HSE06 ΔSCF on r²SCAN+rVV10 geometries gives a Cl atom (in Cl3Si; bonded to Si; Cl-Si 2.07 Å; one of 2 alike) of the adsorbed product of the step Si2Cl6 → SiCl3* + SiCl3* (SiCl3 = trichlorosilyl) on ZnO(10-10) (wurtzite, clean surface) (θ = 0.75 nm⁻²) (remark: not checked against measurements; the product may have lower forms) a ΔBE(Cl 2p3/2) vs. Cl bonded to Si in Si2Cl6(g) of -1.94 eV.